{"formula": "Ga_Si near the Si3N4/GaN heterointerface on the polar faces", "case": "depth 4.0 Å in a-Si3N4 from interface 1 with the Ga face (0001) of GaN, site with 4 N neighbours", "xc": "HSE06", "remark": "one site in one model; its rebonding leaves an atom further out short of a bond", "total spin magnetic moment (q = +1) [μ_B]": 0.00, "length of the shortest bond formed by the Ga atom, with N, charge state +1 [Å]": 1.822, "IAO charge of the Ga atom, charge state +1 [e]": 0.88}
{"formula": "O vacancy with 2 N in place of 2 O beside it near the interface of orthorhombic HfO2(100) on amorphous SiO2", "case": "0.3 Å from interface 1, on the orthorhombic HfO2 side", "xc": "HSE06", "remark": "one site in one model", "total spin magnetic moment (q = +2) [μ_B]": 0.00}